First-principles data

TiSi$_3$O$_8$ (P3), B incorporated on the Si sublattice (site 2 of 3), 1/9 substitution / DFT-PBEsol / net spin moment of the cell: 1 μB / largest spin moment on one atom: 0.175 μB
In$_5$GaP$_2$As$_4$ (P3m1), Si incorporated on the Ga sublattice, 1/4 substitution / DFT (LDA) (remark: doubtful) / net spin moment of the cell: 0.256 μB / largest spin moment on one atom: 0.024 μB
MnBiS2Br (C2/m), In substituting for Mn (next to 4 Br and 2 S), 1 in 6 / DFT (r2SCAN) (remark: not the ground state) / net spin moment of the cell: 24 μB / largest spin moment on one atom: 4.556 μB
LuBi2O4At (P4/mmm), Pb substituting for Bi, 1 in 8 / BLYP (remark: doubtful) / net spin moment of the cell: 0.335 μB / largest spin moment on one atom: 0.072 μB
Ac$_2$ZnMnO$_6$ (C2/m), neutral F at an interstitial site, 30-atom host supercell / r2SCAN+rVV10 / net spin moment of the cell: 8 μB / largest spin moment on one atom: 2.602 μB
Sr4As2Te (I41/amd), neutral As vacancy, 28-atom cell / r2SCAN+rVV10 (remark: doubtful) / net spin moment of the cell: 0.500 μB / largest spin moment on one atom: 0.015 μB
Cs2PbTe2 (C2/c), P substituting for Te, 1 in 12 / DFT (r2SCAN) / net spin moment of the cell: 1 μB / largest spin moment on one atom: 0.220 μB
Cs2NaFeCl6 (I4/mmm), Br substituting for Cl, 1 in 18 / DFT (r2SCAN) / net spin moment of the cell: 15 μB / largest spin moment on one atom: 4.071 μB
ordered In$_{0.75}$Ga$_{0.25}$P (I2$_1$2$_1$2$_1$), neutral In monovacancy (site 2 of 3), 32-atom host supercell / PBEsol+D3(BJ) (remark: doubtful) / net spin moment of the cell: 0.451 μB / largest spin moment on one atom: 0.090 μB
K$_4$RhO$_5$ (I4), Fe incorporated on the Rh sublattice, 1/4 substitution / DFT-PBEsol (remark: doubtful: two programs disagree under PBEsol) / net spin moment of the cell: 13 μB
Ag$_2$CrGaF$_8$ (Cmmm), neutral F monovacancy (next to 1 Ga), 24-atom host supercell / r2SCAN+rVV10 / net spin moment of the cell: 7 μB / largest spin moment on one atom: 2.529 μB
sanmartinite (zinc tungstate), Si incorporated on the Zn sublattice, 1/4 substitution / DFT (LDA) (remark: doubtful: the moment doesn't fit the electron count, so bands are partly filled on this k-mesh) / net spin moment of the cell: 0.786 μB / largest spin moment on one atom: 0.456 μB